Computed values

Ti4Mo3 (R-3m, rhombohedral), (0001)-oriented surface, 12.8 Å film by HSE06 hybrid DFT -> computed band gap Eg 0.0 eV